Computed values

fluorinated m-HfO₂(-111) with 18.3 F/nm², ligand transfer F* + BBr3 → Br* + BFBr2, which hands Br to a top Hf atom (originally bonded to 5 F and 3 O), lateral cell area of 1.31 nm² by ωB97M-V//r2SCAN+rVV10 (remark: not checked against measurements; the starting site has a lower form; the surface is metastable, as it has a lower form) -> binding energy of the reactant on the surface before reaction (negative if bound) -0.49 eV, reaction energy ΔE = E(separated products) − E(separated reactants), lowest-energy surface structure found -0.29 eV
amorphous SiO₂ with 4.1 OH per 100 Å² of surface, reaction Ru(C6H6)(chd) → Ru(C6H6)* + chd (Ru(C6H6)(chd) = (benzene)(1,3-cyclohexadiene)ruthenium) at a full inhibitor layer of (dimethylamino)trimethylsilane (bound by SiMe3(NMe2) + H* → SiC3H9* + C2H7N; 2.8 per nm²), lateral cell area: 1.45 nm² by r2SCAN+rVV10 (remark: not checked against measurements; a spectator ligand has slipped on or left its metal; one patch of a glass that a learned potential made; the slab has a lower form) -> reaction energy to the fully separated products, referenced to the separated reactants 3.42 eV
dangling bond on an N atom bonded to three Ga, near Si₃N₄/polar-GaN interfaces, 0.9 Å into the GaN from interface 2, the N face, (000-1), of GaN against Si3N4, total charge 0, reaction: N• + H2 → N-H + H by LC-ωPBE + transition-state theory with a kT/h prefactor (remark: one path at one site in one model; the released atom ends up bonded, not free; not checked against measurements) -> log10(k_rev/s⁻¹) with zero-point energy correction at 125 °C -0.8, log10(k_rev/s⁻¹) with zero-point energy correction at 400 °C 5.1
isolated neutral Re–Re diatomic system, energies in the center-of-mass system, collision at zero impact parameter, lowest state found by scalar-relativistic Hartree-Fock (remark: not checked against measurements; lacks spin-orbit coupling, which matters here) -> minimum interatomic separation R_min in a collision at 10 eV 1.730 angstrom, minimum interatomic separation R_min in a collision at 30 eV 1.461 angstrom, minimum interatomic separation R_min in a collision at 100 eV 1.209 angstrom
silicon nitride wet-etch step in which H2O cleaves the Si-N bond of the model cluster Si(OH)₃-NH₂ in aqueous solution, no further explicit waters, etchant at 1 mol/L, associative path by ωB97M-V/C-PCM//B3LYP-D4 (remark: this method missed its lab check; ωB97M-V's Si-N barriers are far below those from measured etch rates) -> overall free-energy barrier ΔG‡ (25 °C, largest climb from the reactants or any earlier minimum) 97.6 kJ mol⁻¹, log10 of the per-bond transition state theory rate in s⁻¹ at 25 °C in pure H2O -4.3
NiAl (nickel monoaluminide) [Pm-3m], Ni-Al divacancy by r2SCAN (remark: this method missed its lab check on diffusion in compounds; its lowest form is 2 × Ni vacancy plus Ni on Al's site; a lower path may exist) -> migration energy ΔEm 1.57 eV, activation energy for diffusion (formation + migration), stoichiometric crystal at 300 °C 3.44 eV, diffusion barrier with the lowest metastable state along the pathway as the energy zero 1.47 eV, transition-state energy referenced to the unreconstructed defect 0.96 eV
electron-impact ion-pair formation from gas-phase Si(GeH₃)Cl₃ producing SiCl₃⁻ and GeH₃⁺ by ωB97M-V//ωB97X-D3(BJ) (remark: not checked against measurements) -> Eth (thermochemical, 0 K) 8.04 eV
hydroxylated monoclinic ZrO₂(-111) surface (4.5 bridging OH/nm²), Zr atom (in C9H17N2Zr; bonded to 2 N and 5 C, and to 2 O of the surface) of the adsorbed product of the step O-H* + ZrCp(NMe2)3 → O-Zr(C5H5)(NMe2)2* + HNMe2, surface coverage 0.75 nm⁻² by HSE06 ΔSCF on r2SCAN+rVV10 geometries (remark: its lab check passed, but had no case like this; the product may have lower forms; less sure for a transition metal in a compound) -> zirconium 3d5/2 core-electron binding energy shift (ΔCEBE) from the same level in the substrate -0.49 eV
gas-phase reaction e + BrNO → NO + Br⁺ + 2e by PBE0-D3(BJ)//ωB97X-D3(BJ) (remark: not checked against measurements) -> Eth (thermochemical, 0 K) 12.99 eV
bare (100) face of TiN, dicarbonyl(methylcyclopentadienyl)(nitrosyl)molybdenum adsorbed, lateral cell area: 1.16 nm² by transition-state theory on optB88-vdW//r2SCAN+rVV10 (remark: not checked against measurements) -> Arrhenius activation energy for molecular desorption (250 °C) 2.54 eV, log10 of the molecular desorption rate constant in s⁻¹ at 150 °C -9.7, log10 of the molecular desorption rate constant in s⁻¹ at 250 °C -3.9, log10 of the molecular desorption rate constant in s⁻¹ at 350 °C 0.1, log10 of the molecular desorption rate constant in s⁻¹ at 450 °C 2.8
gas-phase reaction MoOCl4 + Si(OOH)(OSiH3)3 → Mo(OOSi(OSiH3)3)(OH)Cl4, second reactant: a molecular model of a hydroperoxide; surface modeled: silica by r2SCAN-D4//ωB97X-D3(BJ) (remark: not checked against measurements; another of the model's groups binds in the highest saddle, which may lie too low) -> activation enthalpy at 298 K relative to the separated reactants on the singlet surface 73.4 kJ mol⁻¹
pseudomorphic In₀.₅Al₀.₅As/In₀.₅Ga₀.₅As(001), As atom (bonded to 2 Al at 2.48 Å and 2 In at 2.62 Å; 2.2 Å into the In0.5Al0.5As from the interface) in a stack by HSE06 ΔSCF (remark: atoms' shifts narrowly missed their lab check; one small model of the interface; the alloy is an ordered stand-in; includes this model's interface dipole) -> As 3d binding energy shift relative to the average inside the In₀.₅Ga₀.₅As layer -0.05 eV